Simulation summary

compound  space group  case  method  Seebeck coefficient α with DOS-proportional scattering at an n-type doping level of 10²¹ cm⁻³ and 600 K [μV K⁻¹]  Seebeck coefficient at 600 K and a hole concentration of 10²¹ cm⁻³ with a scattering rate proportional to the density of states [μV K⁻¹]
hexagonal HfS2  No. 186  temperature: 600, doping: 21  scattering in proportion to the density of states in r2SCAN with spin-orbit coupling  -133  71
tetragonal Li3CuTiSe4  No. 111  temperature: 600, doping: 21  scattering in proportion to the density of states in r2SCAN with spin-orbit coupling  -9  98
cubic Li3NbS4  No. 215  temperature: 600, bands: hse06, doping: 21  Boltzmann transport with scattering in proportion to the density of states (r2SCAN's bands fitted to HSE06's, with spin-orbit coupling)  -141  150
cubic AgCu3TiSe4  No. 215  temperature: 600, doping: 21  scattering in proportion to the density of states in r2SCAN with spin-orbit coupling  -212  107